Computed values

We ran r2SCAN+U on Mg3FeO4 (C2/m) (gap: HSE06, wavelength: 589, thickness: 500) and found that its calculated Kane energy of the transition across the least direct gap is 0.00 eV.
When tetragonal barium molybdate (gap: HSE06, wavelength: 589, thickness: 500) is calculated with r2SCAN+U, the calculated Kane energy of the transition across the least direct gap is 0.00 eV.